r2SCAN gives a Ga atom (with a share of the trapped electrons; neighbours O at 1.85, 1.91 and 1.93 Å; nearest metal In at 2.60 Å; 2.54 Å from the defect) at interstitial H (charge -1; as a hydroxyl; nearest metals Ga at 2.5 Å, In at 2.6 Å, In at 2.8 Å, In at 2.8 Å and In at 3.1 Å) in low-density a-InGaZnO4 (ρ = 5.24 g/cm³) (remark: such values missed their lab check; a learned potential made the glass; metals trap two of the electrons, and in HSE06 such forms are almost never as stable as charge +1) a nuclear quadrupole coupling constant C_Q of ⁷¹Ga of -26.5 MHz and an EFG asymmetry parameter η of 0.48.